Calculated properties

crystal, symmetry, system, method, remark, lowest principal value of the elastic dipole (positive if it expands the crystal) (charge 0) [eV], middle principal value of the elastic dipole (positive if it expands the crystal) (charge 0) [eV], highest principal value of the elastic dipole (positive if it expands the crystal) (charge 0) [eV]
monoclinic HfO2, "P21/c, monoclinic", "complex of the Li interstitial and a Ti-for-Hf substitution, ground-state structure at each charge state q", r2SCAN, the supercell may bias an open shell's anisotropy; not checked against measurements, -4.3, -1.9, 3.8